Computed values

Compound & Case & Method & Remark & Result \\
\hline
tetragonal PbTiO3(001) thin film (space group P4mm) with platinum (001) top and bottom electrodes shorted together & 17 cation planes thick, ending in TiO2, fcc Pt strained to fit the film, abrupt single-domain model, with Sn in place of all the outermost cations at its top interface, polarized away from the top interface, planes counted from the interface that the polarization points away from & r2SCAN+rVV10 & not checked against measurements & mean cation Bader charge in cation plane 13 2.29 e; mean cation Bader charge in cation plane 14 1.43 e; mean cation Bader charge in cation plane 15 2.29 e; mean cation Bader charge in cation plane 16 1.43 e; mean cation Bader charge in cation plane 17 2.12 e \\
a shorted capacitor of tetragonal (P4mm) BaTiO3 (001) between Pt(001) electrodes & 21 cation planes thick, ending in TiO2, fcc Pt strained to fit the film, abrupt single-domain model, planes counted from the interface that the polarization points away from & r2SCAN+rVV10 & not checked against measurements & mean cation Bader charge in cation plane 13 2.29 e; mean cation Bader charge in cation plane 14 1.56 e; mean cation Bader charge in cation plane 15 2.29 e; mean cation Bader charge in cation plane 16 1.56 e; mean cation Bader charge in cation plane 17 2.29 e; mean cation Bader charge in cation plane 18 1.56 e \\
P4mm PbTiO3(001) slab between two SrO-terminated SrRuO3(001) electrodes held at the same potential & 17 cation planes thick, ending in TiO2, cubic perovskite SrRuO3 strained to fit the film, abrupt single-domain model, with Zr in place of all the outermost cations at its top interface, polarized toward the top interface, planes counted from the interface that the polarization points away from & r2SCAN+rVV10 & not checked against measurements & mean cation Bader charge in cation plane 13 2.31 e; mean cation Bader charge in cation plane 14 1.44 e; mean cation Bader charge in cation plane 15 2.31 e; mean cation Bader charge in cation plane 16 1.45 e; mean cation Bader charge in cation plane 17 2.59 e \\
P4mm PbZr0.5Ti0.5O3(001) slab between two RuO2-terminated SrRuO3(001) electrodes held at the same potential & 17 cation planes thick, ending in PbO, ordered alloy, cubic perovskite SrRuO3 strained to fit the film, abrupt single-domain model, planes counted from the interface that the polarization points away from & r2SCAN+rVV10 & not checked against measurements & mean cation Bader charge in cation plane 13 1.40 e; mean cation Bader charge in cation plane 14 2.46 e; mean cation Bader charge in cation plane 15 1.40 e; mean cation Bader charge in cation plane 16 2.46 e; mean cation Bader charge in cation plane 17 1.39 e \\
P4mm BaTiO3(001) slab between two SrO-terminated SrRuO3(001) electrodes held at the same potential & 21 cation planes thick, ending in TiO2, cubic perovskite SrRuO3 strained to fit the film, abrupt single-domain model, planes counted from the interface that the polarization points away from & r2SCAN+rVV10 & not checked against measurements & mean cation Bader charge in cation plane 13 2.30 e; mean cation Bader charge in cation plane 14 1.56 e; mean cation Bader charge in cation plane 15 2.30 e; mean cation Bader charge in cation plane 16 1.56 e; mean cation Bader charge in cation plane 17 2.30 e; mean cation Bader charge in cation plane 18 1.56 e \\
tetragonal KNbO3(001) thin film (space group P4mm) with palladium (001) top and bottom electrodes shorted together & 16 cation planes thick, ending in NbO2 below and KO above, fcc Pd strained to fit the film, abrupt single-domain model, polarized toward the top interface, planes counted from the interface that the polarization points away from & r2SCAN+rVV10 & not checked against measurements & mean cation Bader charge in cation plane 13 2.84 e; mean cation Bader charge in cation plane 14 0.83 e; mean cation Bader charge in cation plane 15 2.81 e; mean cation Bader charge in cation plane 16 0.80 e \\